First-principles data

Bi2FeTe5 [C2/m] / r²SCAN+rVV10 / net magnetic moment μ: 0.00 Bohr magnetons per atom
MgTiO2 [P63/mmc] / DFT-HSE06 / Young's modulus calculated with HSE06: 409 GPa / shear modulus calculated with the HSE06 hybrid functional: 173 GPa / volumetric elastic modulus: 214 GPa
CaMnO3 (calcium manganese oxide) [Pnma, #62], (121) surface / DFT-r2SCAN / ionization potential (IP): 6.36 eV
Bi4Se5 [P-3m1, #164] / DFT-r2SCAN / net magnetic moment μ: 0.00 Bohr magnetons per atom
Co3Si [P63/mmc], (0001) surface / DFT-r2SCAN / E_vac − EF: 4.95 eV
Ga3PtSc4 [Amm2, #38] / DFT-r2SCAN (remark: the magnetic order is undecided) / largest local moment: 0.10 Bohr magnetons / magnetic polarization J: 0.04 T / magnitude of the spin polarisation of the Fermi-level density of states: 23 % / energy of the lowest non-ferromagnetic order relative to the ferromagnetic state: 1 meV per magnetic atom
AlIr3Mn4 [I-4m2, #119] / DFT-r2SCAN / B0: 181 GPa
Sc2WCoOs4B2 [P4/mbm], plane: (0 0 1), along: 1 0 0 / DFT-PBEsol / ideal shear stress τ_max: 27.1 GPa / shear strain γ at the maximum of the stress–strain curve: 20 %
RuCu2Te3 [Pca2_1, #29] / r²SCAN+rVV10 / ρ: 8.51 g cm⁻³ / energy relative to competing phases: 110 meV/atom / energy of cohesion: 3.87 eV/atom / DOS at EF: 0.07 per eV per atom
AlRbSiTe4 [I222, #23] / AFQMC on cohesion (with the RPA's size correction) / auxiliary-field QMC cohesive energy E_coh: 3.28 eV/atom / proportion of the cohesion energy arising from correlation effects: 43 %
IrCo3Mn2 [P-3m1, #164] / DFT-r2SCAN / largest local moment: 3.52 Bohr magnetons / magnetic polarization J: 2.14 T / magnitude of the spin polarisation of the Fermi-level density of states: 2 % / energy of the lowest non-ferromagnetic order relative to the ferromagnetic state: 151 meV per magnetic atom
GaSrO [P4/nmm, #129] / DFT-r2SCAN / ρ: 5.34 g cm⁻³ / energy of cohesion: 4.43 eV/atom / DOS at EF: 0.115 per eV per atom
MoTi3 [Fm-3m, #225] / DFT-r2SCAN / volume: 16.5 Å³/atom
Al2Ga3N5 [P2_1, #4] / DFT-r2SCAN / ρ: 5.04 g cm⁻³ / energy relative to competing phases: 3 meV/atom / energy of cohesion: 5.01 eV/atom
orthorhombic YFO [Pnma, #62] / the RPA on the spins' coupling (on r²SCAN+U's orbitals) / E_AFM − EFM (RPA): -180 meV per magnetic atom / single-anion-mediated magnetic coupling from the RPA: -30.1 meV
Nb5Rh4B6 [Cc] / DFT-r2SCAN / volume: 11.7 Å³/atom
CdSbAs [I2_12_12_1, #24] / HSE06+D3 / net magnetic moment μ: 0.00 Bohr magnetons per atom
Ga3LaO3 [P2_1/m, #11] / DFT-r2SCAN / ρ: 5.02 g cm⁻³ / energy relative to competing phases: 157 meV/atom / energy of cohesion: 4.96 eV/atom
Fe2OCl4 [Cmc2_1, #36] / the RPA on the spins' coupling (on r²SCAN+U's orbitals) / E_AFM − EFM (RPA): -230 meV per magnetic atom / single-anion-mediated magnetic coupling from the RPA: -230.5 meV
WAlLa2N5 [P2_1/m, #11] / DFT-r2SCAN / formation energy per atom: -1.28 eV/atom
TiPtEuTe5 [P2_1/m, #11] / DFT-r2SCAN / formation energy per atom: -0.84 eV/atom
thiospinel Cr4FeCuS8 / spin-polarised G0W0@HSE06 (with r²SCAN+U's spin-orbit coupling added) / conduction band edge spin splitting (HSE06+G0W0 with SOC): 0.83 eV / HSE06+G0W0 band gap with spin-orbit coupling: 1.03 eV / E(lowest empty d) − E_CBM (G₀W₀/HSE06 + SOC): 0.00 eV
Cd4Hg3Te6I2 [P3m1, #156] / DFT-r2SCAN / theoretical smallest direct band-gap energy Eg,dir: 1.11 eV
Ca4MgPtSi2 [I4/mcm] / DFT-r2SCAN / net magnetic moment μ: 0.00 Bohr magnetons per atom